crystal & space group & case & method & remark & result & lab value \\
\hline
Ta$_{4}$Pd$_{3}$Pt & Fmm2, No. 42 & - & DFT-PBEsol & - & enthalpy of formation -0.38 eV atom⁻¹ & - \\
Au$_{2}$SiSe$_{3}$ & Cc, No. 9 & - & M05 & - & calculated E$_{g}$^dir 2.997 eV & - \\
zincblende cadmium sulfide & - & - & DFT-HSE06 & - & m$_{e}$* 0.17 m_e & CdS (wurtzite, P63mc): electron mass = 0.208 m_e \\
Na2AgTlF6 & R3 & -2% biaxial strain in the (11-20) plane & DFT-PBEsol & doubtful & directional harmonic mean hole mass ⟨1/m$_{h}$*⟩⁻¹ 7.603 m_e & - \\
Sr3Al3Si2SbO14 & P321 & +1.5% biaxial strain in the (0001) plane & DFT-HSE06 & - & calculated bandgap 5.87 eV & - \\
C$_{12}$H$_{8}$N$_{2}$O$_{4}$ & P$\bar{1}$, No. 2 & under 4 GPa pressure & DFT (LDA) & doubtful & directional harmonic mean hole mass ⟨1/m$_{h}$*⟩⁻¹ 4.338 m_e & - \\
La2Li2HfZrPt4 & C222 & - & DFT-r2SCAN & - & bulk modulus 101 GPa & - \\
TmBi$_{2}$O$_{4}$Cl & P4/mmm, No. 123 & - & HISS & - & magnetic moment per atom 0.25 μB per atom & - \\
Hf$_{5}$RhIr$_{4}$ & P4/mmm, No. 123 & - & MACE-MPA-0 (machine-learned potential) & without LO-TO splitting & highest-frequency Γ mode without LO–TO splitting 142 1/cm & - \\
indium antimonide (InSb) & Cmcm, No. 63 & strained +3% in shear between [010] and [100] & DFT-r2SCAN & doubtful & E$_{strain}$ 1.818 meV per atom & - \\
Mg$_{3}$PN$_{3}$ & P6$_{3}$/mmc, No. 194 & under 4.5 GPa pressure & CAM-B3LYP & - & mean atomic volume 12.3 Å^3/atom & - \\
La2Rh4FeAs3 & P-4m2 & - & revTPSS & - & electronic density of states near the Fermi level (within about 0.2 eV) 0.584 states/eV per atom; spin polarization P close to the Fermi level -12.38 %; highest spin moment of any atom 2.785 Bohr magnetons & - \\
chalcopyrite copper gallium telluride & - & uniaxial [100] strain of +3% & DFT-PBEsol & - & mean atomic volume 27.0 Å^3/atom & - \\
Be$_{5}$Fe & F$\bar{4}$3m, No. 216 & moments aligned ferromagnetically & DFT-r2SCAN & - & magnetic moment per atom 0.30 μB per atom & - \\
wurtzite mercury sulfide & P6$_{3}$mc, No. 186 & - & DFT-r2SCAN & doubtful: it includes the strain energy of another functional's geometry & enthalpy of formation -0.25 eV atom⁻¹ & HgS (α (cinnabar), P3121): formation enthalpy = -58.2 kJ/mol (298 K) \\
CuGeF$_{4}$ & C2/c, No. 15 & - & PET-OMat-S (machine-learned potential) & - & min. optical phonon freq. at Γ (imag. as negative) -124.3 1/cm & - \\